Compound & Case & Theory & Remark & Result \\
\hline
adlayer of NiCp on Al-terminated Ni2Al3(10-11) & A = 1.93 nm² & rev-vdW-DF2 & not checked against measurements; lies above a mixture of thinner and denser layers in rev-vdW-DF2 & mean formation energy per adsorbate (4.1 per nm², against Ni(s), CH4(g) and H2(g)) 4.45 eV \\
adlayer of IrCp on Ir(100) & A = 1.86 nm² & RPBE//rev-vdW-DF2 & not checked against measurements & mean formation energy per adsorbate (0.5 per nm², against Ir(s), CH4(g) and H2(g)) 5.01 eV; mean formation energy per adsorbate (1.1 per nm², against Ir(s), CH4(g) and H2(g)) 5.09 eV; mean formation energy per adsorbate (1.6 per nm², against Ir(s), CH4(g) and H2(g)) 5.18 eV; mean formation energy per adsorbate (2.1 per nm², against Ir(s), CH4(g) and H2(g)) 5.26 eV; mean formation energy per adsorbate (2.7 per nm², against Ir(s), CH4(g) and H2(g)) 5.37 eV; mean formation energy per adsorbate (3.2 per nm², against Ir(s), CH4(g) and H2(g)) 5.82 eV \\
NH overlayer on the Al/Cu-terminated η2-CuAl(001) surface, indexed with b < c < a & A = 1.23 nm² & r2SCAN+rVV10//rev-vdW-DF2 & not checked against measurements & mean formation energy per adsorbate (0.8 per nm², against NH3(g) and H2(g)) -0.33 eV \\
Ni overlayer of adatoms on Al-terminated NiAl(100) & A = 1.0 nm² & r2SCAN+rVV10//rev-vdW-DF2 & not checked against measurements; lies above a mixture of thinner and denser layers in rev-vdW-DF2; may include the slab's own magnetism & mean formation energy per adsorbate (14.1 per nm², against Ni(s)) -0.08 eV; mean formation energy per adsorbate (16.1 per nm², against Ni(s)) -0.02 eV \\
CHC adlayer on Al-terminated D0_23 ZrAl3(110) & A = 1.47 nm² & r2SCAN+rVV10//rev-vdW-DF2 & not checked against measurements & mean formation energy per adsorbate (0.7 per nm², against CH4(g) and H2(g)) 3.44 eV; mean formation energy per adsorbate (2.7 per nm², against CH4(g) and H2(g)) 3.32 eV; mean formation energy per adsorbate (4.1 per nm², against CH4(g) and H2(g)) 3.33 eV \\
N(CH3)2(ads) on RuAl(110), mixed Al–Ru termination & A = 1.01 nm² & rev-vdW-DF2 & not checked against measurements & mean formation energy per adsorbate (1.0 per nm², against CH4(g), NH3(g) and H2(g)) 1.25 eV; mean formation energy per adsorbate (2.0 per nm², against CH4(g), NH3(g) and H2(g)) 1.27 eV; mean formation energy per adsorbate (3.0 per nm², against CH4(g), NH3(g) and H2(g)) 1.29 eV; mean formation energy per adsorbate (3.9 per nm², against CH4(g), NH3(g) and H2(g)) 1.30 eV; mean formation energy per adsorbate (4.9 per nm², against CH4(g), NH3(g) and H2(g)) 1.42 eV; mean formation energy per adsorbate (5.9 per nm², against CH4(g), NH3(g) and H2(g)) 1.77 eV \\
an adlayer of Al(CH3) on Rh(100) & 1.16 nm² cell & rev-vdW-DF2 & not checked against measurements; at best metastable in rev-vdW-DF2; a forced packing, past saturation & mean formation energy per adsorbate (11.2 per nm², against Al(s), CH4(g) and H2(g)) -1.18 eV; mean formation energy per adsorbate (12.0 per nm², against Al(s), CH4(g) and H2(g)) -0.85 eV \\
adlayer of atomic Ni on Ni/Si-terminated NiSi(010) (axes b < a < c) & A = 1.16 nm² & r2SCAN+rVV10//rev-vdW-DF2 & not checked against measurements; the surface itself rearranges & mean formation energy per adsorbate (3.5 per nm², against Ni(s)) -0.47 eV; mean formation energy per adsorbate (6.9 per nm², against Ni(s)) -0.32 eV \\
an adlayer of NH2 on Si/Ti-terminated Ti5Si3(0001) & 1.44 nm² cell & optB88-vdW//rev-vdW-DF2 & not checked against measurements; the surface itself rearranges; at best metastable in rev-vdW-DF2; the program warned about an electronic state & mean formation energy per adsorbate (13.9 per nm², against NH3(g) and H2(g)) -0.35 eV \\
adlayer of atomic P on Al/Cu-terminated θ-CuAl2(101) & A = 1.41 nm² & optB88-vdW//rev-vdW-DF2 & not checked against measurements; the surface itself rearranges; at best metastable in rev-vdW-DF2; may be far too high, as forms that rebuild the surface were set aside & mean formation energy per adsorbate (14.9 per nm², against PH3(g) and H2(g)) -0.36 eV \\
layer of adsorbed C5H7O2 on a Pt(111) slab & 1.29 nm² cell, acac: acetylacetonate & rev-vdW-DF2 & not checked against measurements & mean formation energy per adsorbate (0.8 per nm², against CH4(g), H2O(g) and H2(g)) 4.84 eV; mean formation energy per adsorbate (1.6 per nm², against CH4(g), H2O(g) and H2(g)) 4.83 eV; mean formation energy per adsorbate (2.3 per nm², against CH4(g), H2O(g) and H2(g)) 4.85 eV; mean formation energy per adsorbate (3.1 per nm², against CH4(g), H2O(g) and H2(g)) 5.13 eV; mean formation energy per adsorbate (4.7 per nm², against CH4(g), H2O(g) and H2(g)) 5.56 eV \\